DFT results

hydroxylated α-cristobalite SiO<sub>2</sub>(101) (single silanols, 4.9 OH/nm²), reaction O-Ta(NtBu)(NMe2)2* + NH3 → O-Ta(NtBu)(NH2)(NMe2)* + HNMe2 (co-reactant's ligand exchange; following O-H* + Ta(NtBu)(NMe2)3 → O-Ta(NtBu)(NMe2)2* + HNMe2; the grafted Ta is bonded to one O of the surface), A<sub>cell</sub> = 1.63 nm² | transition-state theory on r²SCAN+rVV10 (remark: this method missed its lab check on barriers; a lower path may exist) | log10 surface reaction rate constant (s⁻¹, from the adsorbed state, 300 °C) 6.2 | log10 surface reaction rate constant (s⁻¹, from the adsorbed state, 400 °C) 7.2